Simulation summary

1. the gas-phase dissociation CH2=CHCN → CH2CCN + H, parent molecule: acrylonitrile: ωB97M-V//ωB97X-D3(BJ) (remark: not checked against measurements) D_0 4.49 eV
2. gas-phase dissociation Nb(NtBu)H3 → Nb(NtBu)H2 + H: CCSD(T)//ωB97X-D3(BJ) (remark: not checked against measurements; some of this molecule's thresholds have a large triples correction) D_0 3.08 eV
3. gas-phase dissociation W(O)Me → WO + CH3: ωB97M-V//ωB97X-D3(BJ) (remark: not checked against measurements; a ground state's spin is unsure) D_0 2.66 eV
4. the gas-phase dissociation Rh(EtCp)(C2H4) → Rh(EtCp) + C2H4: ωB97M-V//ωB97X-D3(BJ) (remark: not checked against measurements) D_0 1.76 eV
5. reaction RhH(CO)3(g) → RhH(CO)2(g) + CO(g): ωB97M-V//ωB97X-D3(BJ) (remark: not checked against measurements) D_0 1.39 eV
6. the gas-phase dissociation BH(OH) → B(OH) + H: B2GP-PLYP-D3(BJ)//ωB97X-D3(BJ) (remark: not checked against measurements) D_0 2.39 eV
7. gas-phase dissociation EtPO3H2 → PO(OH)2 + C2H5, parent molecule: ethylphosphonic acid: CCSD(T)//ωB97X-D3(BJ) (remark: not checked against measurements) D_0 3.91 eV
8. the gas-phase dissociation TeH(NEtMe) → TeH + NEtMe: r²SCAN-D4//ωB97X-D3(BJ) (remark: not checked against measurements) D_0 1.43 eV
9. gas-phase dissociation SeH(NEtMe) → SeH + NEtMe: B2GP-PLYP-D3(BJ)//ωB97X-D3(BJ) (remark: not checked against measurements) D_0 1.98 eV
10. reaction MgH(NH2)(g) → MgH(g) + NH2(g): ωB97M-V//ωB97X-D3(BJ) (remark: not checked against measurements) D_0 3.68 eV
11. gas-phase dissociation GaMe(NCO) → Ga(NCO) + CH3: B2GP-PLYP-D3(BJ)//ωB97X-D3(BJ) (remark: not checked against measurements) D_0 0.90 eV
12. bond breaking in a free TaI molecule to give neutral Ta and I atoms: PBE0-D3(BJ)//ωB97X-D3(BJ) (remark: not checked against measurements; includes a large, rough spin-orbit shift; a ground state's spin is unsure; an atom's spin-orbit lowering may be too small) D_0 2.79 eV
13. removal of one sulfur atom from an isolated S3 molecule to leave S2, parent molecule: trisulfur: CCSD(T)//ωB97X-D3(BJ) (remark: not checked against measurements; spin-contaminated) D_0 2.48 eV
14. gas-phase dissociation RuCp → Ru + Cp: r²SCAN-D4//ωB97X-D3(BJ) (remark: not checked against measurements; an atom's spin-orbit lowering may be too small) D_0 3.12 eV
15. gas-phase dissociation TeH(tBu) → TeH + tBu: PBE0-D3(BJ)//ωB97X-D3(BJ) (remark: not checked against measurements) D_0 1.90 eV
16. the gas-phase dissociation CH2FCHF2 → CHF2CHF + H, parent molecule: 1,1,2-trifluoroethane: CCSD(T)//ωB97X-D3(BJ) (remark: not checked against measurements) D_0 4.31 eV